Calculations on a slab model of the (010) surface of intermetallic MoRuNi (about 8 Å thick (on the ordered crystal's own axes)) with DFT-PBEsol yield an a-axis lattice constant of 4.593 angstrom, a b-axis lattice constant of 4.607 angstrom, an average distance from each atom to its closest neighbor of 2.507 angstrom and a height difference Δz between the highest and lowest atoms of 6.229 angstrom. With DFT-PBEsol, we obtain for the (11-20) surface plane of In5N2As2Sb (space group R3m) (8.0 Å film) a specific surface energy of 0.25 J/m^2. Calculations on ordered InTe0.375Se0.5S0.125 (space group P3m1) with DFT (LDA) yield a theoretical HOMO-LUMO gap of 0.074 eV. With HSE03, we obtain for the (0 0 1) surface plane of scandium chromium carbide (Sc2CrC2) (space group C2/m) (5.5 Å film) (remark: doubtful: it includes the strain energy of another functional's geometry) a specific surface energy of 1.93 J/m^2. With MACE-MPA-0 (machine-learned potential), we obtain for Pd7Al3 (space group C2/m) a lowest Γ-point phonon frequency excluding acoustic modes (imaginary reported as negative) of 77.55 cm⁻¹. Calculations on the (100) surface of Mg5La2Sc (space group I4/mmm) (12.5 Å film) with DFT (r2SCAN) yield an average distance from each atom to its closest neighbor of 3.116 angstrom and a minimum atomic pair distance r_min of 2.953 angstrom. Calculations on the (100) surface of Au2Ag (space group Cmcm) (10.2 Å film) with DFT (r2SCAN) yield a specific surface energy of 1.04 J/m^2. With DFT (LDA), we obtain for intermetallic Rh5Al (space group Cmmm) a theoretical energy gap of 0.00 eV. Calculations on Ti2SiAs3 (space group P-4m2) with mBEEF yield a DOS within ~0.4 eV of EF of 0.324 states/eV per atom. With hybrid DFT (HSE06), we obtain for the O_{i}⁰ defect in sodium gold oxide (NaAuO2) (space group Cmcm) (48-atom cell, from the pure elements) (remark: doubtful: it includes the strain energy of another functional's geometry) a formation enthalpy of 1.16 eV. With HISS, we obtain for the (110) surface of In2AlAs3 (space group C2221) (11.3 Å film) a theoretical energy gap of 1.53 eV. With DFT-PBEsol, we obtain for intermetallic Ru2Co3NiAl6 (space group Pmmm) a DOS within ~0.4 eV of EF of 0.474 states/eV per atom. Calculations on the (11-20) surface plane of ordered ScTe0.5S0.5 (space group P6_3/mmc) (7.6 Å film) with r2SCAN+SOC (remark: doubtful: it includes the strain energy of another functional's geometry) yield a specific surface energy of 0.95 J/m^2. Calculations on intermetallic Mg8Pt2Ni (space group C2/m) with MACE-MPA-0 (machine-learned potential) yield a lowest Γ-point phonon frequency excluding acoustic modes (imaginary reported as negative) of 47.53 cm⁻¹. With DFT (r2SCAN), we obtain for the V_{Br}⁰ defect in cesium scandium cadmium bromide (CsScCdBr6) (space group P312) (27-atom cell) a theoretical widest gap in the density of states around EF of 3.325 eV and a theoretical HOMO-LUMO gap of 0.275 eV. With r2SCAN+rVV10, we obtain for lanthanum scandium palladium oxide (La2ScPdO6) (space group C2/m) (remark: doubtful: the average over energy may be far from the value at the Fermi level itself, and can even change the other way) a DOS within ~0.4 eV of EF of 0.248 states/eV per atom. With hybrid DFT (HSE06), we obtain for a slab model of the (001) surface of palladium telluride (Pd2Te) (about 12 Å thick, with Ni for the outermost Pd) a DOS within ~0.2 eV of EF of 0.469 states/eV per atom. With hybrid DFT (HSE06), we obtain for the (1 1 0) surface plane of intermetallic TaPd2Cu (space group P4/mmm) (10.0 Å film) a vacuum work function of 4.36 eV. Calculations on intermetallic Co5NiAl2 (space group Amm2) with DFT-PBEsol yield an a-axis lattice constant of 4.038 angstrom, a b-axis lattice constant of 4.946 angstrom, a c lattice constant of 8.760 angstrom, a volumetric mass density of 7.731 g/cm³, an average distance from each atom to its closest neighbor of 2.437 angstrom and a mean Ni–neighbor distance (12 nearest neighbors) of 2.494 angstrom. With DFT (r2SCAN), we obtain for the V_{Ti}⁰ defect (next to 3 N) in Ti8N4O (space group P-4m2) (26-atom cell) a DOS within ~0.4 eV of EF of 0.561 states/eV per atom. Calculations on Sc10As3Se3 (space group P31m) with hybrid DFT (HSE06) yield a DOS within ~0.4 eV of EF of 0.522 states/eV per atom. With DFT (r2SCAN), we obtain for the Ga_{i}⁰ defect in intermetallic Hf5Ga3 (space group P6_3/mcm) (32-atom cell) a largest atomic shift in the host crystal of 0.231 angstrom. Calculations on the Sr_{i}⁰ defect in strontium platinum palladium phosphide (Sr4PtPd5P6) (space group Immm) (32-atom cell) with HISS yield a DOS within ~0.4 eV of EF of 0.220 states/eV per atom. Calculations on a vanadium-for-cadmium substitution in chalcopyrite CdGeP2 (10% V) with DFT (r2SCAN) yield an a-axis lattice constant of 5.750 angstrom, a c lattice constant of 10.78 angstrom, an avg. dopant–NN distance (4 neighbors) of 2.425 angstrom and a volume change per atom of -0.770 %.